InSbTe₂ (R3m), (112̄0) surface, t_film = 10.7 Å / vdW-DF-cx / IP: 4.20 eV
La8As5S3 (R-3m) / r2SCAN+D3(BJ)-ATM / density of electronic states g(E) within roughly 0.4 eV on either side of the Fermi level: 0.336 states/eV per atom
Y₂ScN₃ (P3̄m1) / r2SCAN+SOC / hole conductivity effective mass (directional harmonic mean): 0.392 m₀
NbTi₅C₆ (P3̄m1), neutral vacant carbon site (site 1 of 3), supercell size: 48 atoms, reference: pure elements / HSE (remark: doubtful: it includes the strain energy of another functional's geometry) / energy of formation: 1.19 eV
L21 HfCo₂Sn, palladium replacing cobalt, sublattice concentration 1/16 / GGA-PBEsol / lattice parameter along the a axis: 6.196 angstrom / average distance from the impurity site to the 8 nearest atoms: 2.728 angstrom / relative change in mean atomic volume: 1.167 %
Ta₂CrB₆ (P6/mmm), carbon replacing boron (site 1 of 2), sublattice concentration 1/24 / HSE / substitution energy: 3.15 eV
Au₇Ag₃ (C2/m) / PET-OMat-S (machine-learned potential) / modulus of rigidity (Hill average): 19.27 GPa / Hill-averaged Young's modulus: 54.86 GPa / Poisson's ratio (Hill): 0.424
InCr4CoSe8 (F-43m), neutral Co-on-Cr antisite, 28-atom cell, from the pure elements / N12 (remark: doubtful: it includes the strain energy of another functional's geometry) / energy of formation: 0.38 eV